DFT results

crystal & space group & method & mean distance from the S site to its 3 nearest neighbours [Å] \\
\hline
monoclinic TaFeO$_2$S$_2$ & P2/m, #10 & PBEsol & 2.298 \\
monoclinic ReMoS$_4$ & Cm, #8 & r2SCAN+D3(BJ) & 2.401 \\
monoclinic V$_3$NbS$_8$ & C2/m, #12 & PBEsol & 2.354 \\
WTiMo2S8 & Pm & PBE+D3(BJ) & 2.420 \\
SnSi2GeS8 & P2 & PBEsol & 2.608 \\
monoclinic indium monosulfide (InS) & C2/m, #12 & PBE+D3(BJ) & 2.591 \\
monoclinic PtNbS$_4$ & P2/m, #10 & r2SCAN+D3(BJ) & 2.443 \\
Nb3TiS8 & C2/m & PBE & 2.452 \\
monoclinic PtHfS$_4$ & P2/m, #10 & rev-vdW-DF2 & 2.487 \\
monoclinic ZrHfGe$_2$S$_8$ & P2, #3 & PBE & 2.641 \\
monoclinic SnTaS$_4$ & P2/m, #10 & PBE+D3(BJ) & 2.543 \\
monoclinic SnGe$_7$S$_8$ & Cm, #8 & rVV10 & 2.516 \\
monoclinic WNbTa$_2$S$_8$ & P2/m, #10 & PBE & 2.444 \\
monoclinic AgS & C2/c, #15 & LDA & 2.435 \\